Pt3Cu4 (Imm2) | r²SCAN | states at Fermi level with spin-orbit coupling: 0.58 per eV per atom | cohesive energy with spin-orbit coupling: 4.53 eV/atom
CaAuIn3 (P21/m) | r²SCAN | states at Fermi level with spin-orbit coupling: 0.33 per eV per atom
Y4AuTeSe2 (P2/m) | r²SCAN+rVV10 | states at Fermi level with spin-orbit coupling: 0.48 per eV per atom
Ca5Au6Ga4 (Cm) | r²SCAN | states at Fermi level with spin-orbit coupling: 0.46 per eV per atom
Pt3Bi4 (C2/m) | r²SCAN | states at Fermi level with spin-orbit coupling: 0.46 per eV per atom
TmAgPb (P-62m) | r²SCAN | states at Fermi level with spin-orbit coupling: 0.11 per eV per atom
YPt9Sn2 (P4/mmm) | r²SCAN | states at Fermi level with spin-orbit coupling: 0.42 per eV per atom
Sc4Ni2IrCu (R-3m) | r²SCAN | states at Fermi level with spin-orbit coupling: 0.57 per eV per atom | cohesive energy with spin-orbit coupling: 5.03 eV/atom
Cd5PoS4 (I-4m2) | r²SCAN+rVV10 | states at Fermi level with spin-orbit coupling: 0.002 per eV per atom
BaIrCuZn (R3m) | r²SCAN | states at Fermi level with spin-orbit coupling: 0.51 per eV per atom
Ca2NiSn3 (Fmmm) | r²SCAN | states at Fermi level with spin-orbit coupling: 0.45 per eV per atom
Ti5CSb3 (P63/mcm) | r²SCAN | states at Fermi level with spin-orbit coupling: 0.83 per eV per atom
GdTaSi (P4/nmm) | r²SCAN | states at Fermi level with spin-orbit coupling: 0.25 per eV per atom
Y6Co2Ir (C2/m) | r²SCAN | states at Fermi level with spin-orbit coupling: 0.63 per eV per atom | cohesive energy with spin-orbit coupling: 4.71 eV/atom
Mg6Ag5Bi (Immm) | r²SCAN | states at Fermi level with spin-orbit coupling: 0.29 per eV per atom
TaNbW2S8 (Pmm2) | r²SCAN+rVV10 | states at Fermi level with spin-orbit coupling: 0.38 per eV per atom | cohesive energy with spin-orbit coupling: 5.63 eV/atom
Eu2Ir3Ga9 (Cmcm) | r²SCAN | states at Fermi level with spin-orbit coupling: 0.54 per eV per atom
Hf5FeSb3 (P-62m) | r²SCAN | states at Fermi level with spin-orbit coupling: 0.53 per eV per atom
La4SbP2Se (P2/m) | r²SCAN+rVV10 | states at Fermi level with spin-orbit coupling: 0.28 per eV per atom
Sn4SbAsSe2 (P2/m) | r²SCAN+rVV10 | states at Fermi level with spin-orbit coupling: 0.57 per eV per atom
Ta3VGa2C2 (P3m1) | r²SCAN | states at Fermi level with spin-orbit coupling: 0.40 per eV per atom
LaPt4Sn12 (Im-3) | r²SCAN | states at Fermi level with spin-orbit coupling: 0.51 per eV per atom
Pu2Pd2In (P4/mbm) | r²SCAN | states at Fermi level with spin-orbit coupling: 1.09 per eV per atom
UNi4P2 (P42/mnm) | r²SCAN | states at Fermi level with spin-orbit coupling: 0.77 per eV per atom